Simulation summary

Within G0W0@ωB97X-D3(BJ)//ωB97X-D3(BJ), gaseous MoCl3(NMe2) (name: trichloro(dimethylamido)molybdenum) (remark: not checked against measurements) is found to have a binding energy of occupied level 19 (counted from the highest, with levels of like energy grouped) of 17.0 eV, a binding energy of occupied level 20 (counted from the highest, with levels of like energy grouped) of 21.2 eV, a binding energy of occupied level 21 (counted from the highest, with levels of like energy grouped) of 24.1 eV, a binding energy of occupied level 22 (counted from the highest, with levels of like energy grouped) of 24.3 eV and a binding energy of occupied level 23 (counted from the highest, with levels of like energy grouped) of 28.6 eV. gaseous SiH2(NiPr2) (name: (diisopropylamido)dihydridosilicon) was studied in G0W0@ωB97X-D3(BJ)//ωB97X-D3(BJ) (remark: not checked against measurements), where its binding energy of occupied level 19 (counted from the highest, with levels of like energy grouped) equals 20.1 eV, its binding energy of occupied level 20 (counted from the highest, with levels of like energy grouped) equals 22.5 eV, its binding energy of occupied level 21 (counted from the highest, with levels of like energy grouped) equals 23.5 eV, its binding energy of occupied level 22 (counted from the highest, with levels of like energy grouped) equals 25.1 eV and its binding energy of occupied level 23 (counted from the highest, with levels of like energy grouped) equals 27.9 eV.